transition-state theory on optB88-vdW//r2SCAN+rVV10 run on clean (110) surface of molybdenum, H2 adsorbed on a full inhibitor layer of (diethylamino)trimethylsilane (bound by SiMe3(NEt2) → C4H10N* + SiC3H9*; 1.3 per nm²), 1.54 nm² cell, gas at 10 Pa (remark: r2SCAN+rVV10 missed its lab check on layers' densities and losses) finished: log10 of the equilibrium fractional coverage by the intact molecule, ignoring reactions (250 °C) = -9.7
transition-state theory on HSE06-D3(BJ)//r2SCAN+rVV10 run on amorphous HfO₂ surface with an OH density of 6.7 nm⁻², Si3H8 adsorbed, 1.19 nm² cell, gas at 10 Pa (remark: not checked against measurements; one patch of a glass that a learned potential made) finished: log10 of the equilibrium fractional coverage by the intact molecule, ignoring reactions (250 °C) = -3.7
r2SCAN+rVV10 run on clean (110) surface of tungsten, reaction Hf(NMe2)4 → C8H23HfN4* + H* (by C-H scission; Hf(NMe2)4 = tetrakis(dimethylamido)hafnium) at a full inhibitor layer of benzoic acid (bound by PhCOOH → C7H5O2* + ½ H2; 2.0 per nm²), 1.48 nm² cell finished: reacting C-H distance at the transition state = 1.60 Å, reacting H-W distance at the transition state = 2.95 Å, reacting C-W distance at the transition state = 3.55 Å
r2SCAN+rVV10 run on clean TiN (100) facet, reaction [C6H5S]* + Mo(CO)6 → [C6H5S]Mo(CO)5* + CO at a full inhibitor layer of benzenethiol (bound by PhSH → C6H5S* + ½ H2; 2.8 per nm²), 1.78 nm² cell (remark: an unconfirmed saddle) finished: reacting Mo-S distance at the transition state = 3.11 Å, reacting Mo-C distance at the transition state = 2.68 Å
transition-state theory on ωB97M-V//r2SCAN+rVV10 run on amorphous Ta₂O₅ surface with an OH density of 4.7 nm⁻², reaction O-H* + Ru(PhEt)(Et-chd) → O-Ru(PhEt)(Et-chd·H)* (Ru(PhEt)(Et-chd) = (1-ethyl-1,4-cyclohexadiene)(ethylbenzene)ruthenium), 1.27 nm² cell, gas at 10 Pa (remark: r2SCAN+rVV10 missed its lab check on sticking probabilities; a lower path may exist; a structure isn't fully relaxed; one patch of a glass that a learned potential made; the path runs on past a lower product; the product can fall back, so it assumes a further step that takes 1 s; the slab has a lower form) finished: log10 of the net rate per site in s⁻¹, ignoring competing reactions (150 °C) = -7.6, log10 of the net rate per site in s⁻¹, ignoring competing reactions (250 °C) = -6.9, log10 of the net rate per site in s⁻¹, ignoring competing reactions (350 °C) = -8.3, log10 of the net rate per site in s⁻¹, ignoring competing reactions (450 °C) = -9.4
transition-state theory on r2SCAN+rVV10 run on amorphous SiO₂ surface with an OH density of 4.1 nm⁻², reaction O-[C3H9Si]* + Y(MeCp)3 → O-Y(MeCp)2* + [C3H9Si]MeCp (Y(MeCp)3 = tris(methylcyclopentadienyl)yttrium) at a full inhibitor layer of (dimethylamino)trimethylsilane (bound by SiMe3(NMe2) + H* → SiC3H9* + C2H7N; 2.8 per nm²), less one molecule per cell,, 1.45 nm² cell, gas at 10 Pa (remark: not checked against measurements; a higher saddle may lie on the way; from a constrained structure, not a true saddle; one patch of a glass that a learned potential made; the slab has a lower form; with estimated vibrations) finished: log10 of the net rate per site in s⁻¹, ignoring competing reactions (150 °C) = -33.4, log10 of the net rate per site in s⁻¹, ignoring competing reactions (250 °C) = -27.7, log10 of the net rate per site in s⁻¹, ignoring competing reactions (350 °C) = -23.7
optB88-vdW//r2SCAN+rVV10 run on clean (111) surface of copper, reaction C4H11O3Si* + H2 → Si(nBu)(OH)3 + H* at a full inhibitor layer of butyltrihydroxysilane (bound by Si(nBu)(OH)3 → SiC4H11O3* + ½ H2; 5.4 per nm²), 1.48 nm² cell (remark: r2SCAN+rVV10 missed its lab check on layers' densities and losses; the reference surface relaxed to a lower form) finished: reaction energy (from the separated reactants to the adsorbed products) = 0.51 eV, reaction energy (from the separated reactants to the separated products, with the surface annealed) = 1.57 eV
transition-state theory on optB88-vdW//r2SCAN+rVV10 run on amorphous Si3N4 with 4.3 NH2 and 4.3 NH per nm², carrying the product of N-H* + Ru(acac)3 → N-Ru(acac)2* + Hacac, reaction Ru(acac)2* + H2 → RuH(acac)* + Hacac, 2.33 nm² cell, gas at 10 Pa (remark: not checked against measurements; a higher saddle may lie on the way; an approximate top, which may be no true saddle; its edge-sharing tetrahedra may be unusually reactive; one patch of a glass that a learned potential made; the slab has a lower form) finished: Arrhenius activation energy of the reaction from the adsorbed state (250 °C) = 1.23 eV, log10 of the rate constant of the reaction from the adsorbed state in s⁻¹ (250 °C) = -1.7, log10 of the reverse rate constant in s⁻¹ (250 °C) = 9.3, log10 of the reaction probability per collision (250 °C) = -17.0
r2SCAN+rVV10 run on unpassivated (111)-oriented CoSi₂ with a terminal Si-Co-Si trilayer, MoCl5 adsorbed, 1.10 nm² cell (remark: a lower, reacted state exists) finished: shortest distance from the molecule's Cl to the surface's Si = 2.23 Å, shortest distance from the molecule's Mo to the surface's Si = 2.62 Å, shortest distance from the molecule's Cl to the surface's Co = 2.43 Å, elongation of the molecule's most stretched Mo-Cl bond on adsorption = 14 %, net Bader charge of the adsorbed molecule = -1.56 e
transition-state theory on r2SCAN+rVV10 run on clean (0001) surface of ruthenium, reaction [C4H10O3P]H* + HfCl4 → [C4H10O3P]HfCl3* + HCl at a full inhibitor layer of butylphosphonic acid (bound by BuPO3H2 → PC4H10O3* + ½ H2; 5.7 per nm²), less one molecule per cell,, 1.57 nm² cell, gas at 10 Pa (remark: not checked against measurements; the reference layer relaxed to a lower form; with estimated vibrations) finished: Arrhenius activation energy of desorption of the gaseous product (250 °C) = 0.35 eV, log10 of the prefactor of desorption of the gaseous product in s⁻¹ (250 °C) = 15.6, log10 of the rate constant of desorption of the gaseous product in s⁻¹ (250 °C) = 12.2
transition-state theory on optB88-vdW//r2SCAN+rVV10 run on clean (001) surface of C54-type TiSi₂, reaction C2H5O* → C2H5* + O* at a full inhibitor layer of ethanol (bound by EtOH → C2H5O* + H*; 5.1 per nm²), 1.57 nm² cell (remark: r2SCAN+rVV10 missed its lab check on layers' densities and losses; a lower path may exist; other bonds change too; the loss may only thin the layer; the product can fall back, so it assumes a further step that takes 1 s; the products may lie far above their lowest places; the slab has a lower form; with estimated vibrations) finished: log10 of the net rate per site in s⁻¹, ignoring competing reactions (150 °C) = -4.8, log10 of the net rate per site in s⁻¹, ignoring competing reactions (250 °C) = -1.4, log10 of the net rate per site in s⁻¹, ignoring competing reactions (350 °C) = -0.5, log10 of the net rate per site in s⁻¹, ignoring competing reactions (450 °C) = -0.4
transition-state theory on optB88-vdW//r2SCAN+rVV10 run on Si(100)-(2×1), with one H on each dimer atom, carrying the product of Si-H* + MoCp2H2 → Si-MoH2(C5H5)* + CpH, H2 adsorbed, 1.18 nm² cell, gas at 10 Pa (remark: not checked against measurements; the precursor's own reaction is doubtful) finished: log10 of the equilibrium fractional coverage by the intact molecule, ignoring reactions (250 °C) = -6.2
optB88-vdW//r2SCAN+rVV10 run on bare cubic TaN(100), distorted, bis(tert-butylimido)bis(dimethylamido)molybdenum adsorbed, 1.54 nm² cell (remark: not checked against measurements; a structure isn't fully relaxed; its electronic state is in doubt; the adsorbed molecule has a nearly broken bond; the ideal slab's distortion is peculiar to this cell) finished: molecular adsorption energy (negative if bound) = -6.05 eV
transition-state theory on HSE06-D3(BJ)//r2SCAN+rVV10 run on hydroxylated monoclinic ZrO2(-111), with 4.5 bridging OH per nm², reaction O-H* + Zr(NMe2)4 → O-Zr(NMe2)3* + HNMe2 (Zr(NMe2)4 = tetrakis(dimethylamido)zirconium) at a full inhibitor layer of aniline (bound by aniline + OH* → C6H6N* + H2O; 2.3 per nm²), less one molecule per cell,, 1.33 nm² cell, gas at 10 Pa (remark: not checked against measurements; other bonds change too; with estimated vibrations) finished: log10 of the net rate per site in s⁻¹, ignoring competing reactions (150 °C) = 4.2, log10 of the net rate per site in s⁻¹, ignoring competing reactions (250 °C) = 4.1, log10 of the net rate per site in s⁻¹, ignoring competing reactions (350 °C) = 4.1
transition-state theory on r2SCAN+rVV10 run on H-passivated Ge(100)-2×1 with each dimer atom bonded to one H, reaction AsH3 → AsH2* + H*, 1.28 nm² cell, gas at 10 Pa (remark: this method missed its lab check on sticking probabilities; with estimated vibrations) finished: log10 of the prefactor of the reaction from the adsorbed state in s⁻¹ (250 °C) = 11.9, log10 of the rate constant of the reaction from the adsorbed state in s⁻¹ (250 °C) = -6.6
transition-state theory on r2SCAN+rVV10 run on amorphous WO3 with 4.1 OH per nm² (a model of tungsten's native oxide), carrying the product of Ru(PhEt)(Et-chd) → Ru(PhEt)* + Et-chd, reaction Ru(PhEt)* + H2 → RuH(PhEt)* + H* (with that H on an atom that held the fragment), 1.46 nm² cell, gas at 10 Pa (remark: not checked against measurements; a lower path may exist; one patch of a glass that a learned potential made; the precursor's own reaction is doubtful; the product can fall back, so it assumes a further step that takes 1 s) finished: log10 of the net rate per site in s⁻¹, ignoring competing reactions (150 °C) = -9.6, log10 of the net rate per site in s⁻¹, ignoring competing reactions (250 °C) = -9.9, log10 of the net rate per site in s⁻¹, ignoring competing reactions (350 °C) = -10.0, log10 of the net rate per site in s⁻¹, ignoring competing reactions (450 °C) = -10.2
r2SCAN+rVV10 run on bare NiAl(110), tetrakis(ethylmethylamido)hafnium adsorbed, 0.92 nm² cell (remark: crowded by its periodic images) finished: change in the cell's dipole moment on adsorption (positive if its positive end points outward) = 0.80 e Å, change in work function on adsorption = -1.57 eV, zero-point correction to the adsorption energy = 0.11 eV, harmonic entropy of adsorption (250 °C, 1 bar) = -296 J/(mol K)
r2SCAN+rVV10 run on OH-terminated wz-CoO(0001), 5.7 bridge-bonded OH per nm², a model for cobalt's native oxide, tricarbonyl(trimethylenemethane)ruthenium adsorbed on a full inhibitor layer of (dimethylamino)trimethylsilane (bound by SiMe3(NMe2) + H* → SiC3H9* + C2H7N; 2.8 per nm²), less one molecule per cell,, 1.40 nm² cell (remark: not checked against measurements) finished: molecular adsorption energy (negative if bound) = -0.84 eV
transition-state theory on r2SCAN+rVV10 run on amorphous InGaZnO₄ surface with an OH density of 6.9 nm⁻², reaction O-H* + Hf(OtBu)4 → O-Hf(OtBu)3* + tBuOH (Hf(OtBu)4 = tetrakis(tert-butoxo)hafnium), 2.33 nm² cell, gas at 10 Pa (remark: this method missed its lab check on sticking probabilities; includes a rearrangement of the surface; one patch of a glass that a learned potential made; the adsorbed molecule has a nearly broken bond; the slab has a lower form) finished: Arrhenius activation energy of the reaction from the adsorbed state (250 °C) = 0.22 eV, log10 of the prefactor of the reaction from the adsorbed state in s⁻¹ (250 °C) = 11.7, log10 of the rate constant of the reaction from the adsorbed state in s⁻¹ (250 °C) = 9.6
optB88-vdW//r2SCAN+rVV10 run on clean (111) surface of rhodium, reaction [C4H9S]* + MoCl5 → Cl* + [C4H9S]MoCl4 at a full inhibitor layer of butanethiol (bound by BuSH → C4H9S* + ½ H2; 7.0 per nm²), less one molecule per cell,, 0.99 nm² cell (remark: not checked against measurements; its electronic state is in doubt; r2SCAN+rVV10's magnetism here may be an artefact; the reference layer relaxed to a lower form) finished: reaction energy (from the separated reactants to the separated products) = 0.81 eV